{"compound": "conversion of surface-bound cyclo[C(CHC)CCHCHCH] to cyclo[C(CHC)CCCHCH] by O adatoms, with OH* as co-product, on Ru(0001)", "method": "optB88-vdW//rev-vdW-DF2", "remark": "the same calculation in rev-vdW-DF2 missed its lab check", "ΔE‡ from the separately adsorbed reactants [eV]": 1.73}
{"compound": "EtCp + O → cyclo[C(CH₂CH₂)CHCHCHCH] + OH (all species adsorbed on Mo(110))", "method": "rev-vdW-DF2", "remark": "this method missed its lab check", "ΔE‡ from the separately adsorbed reactants [eV]": 1.38}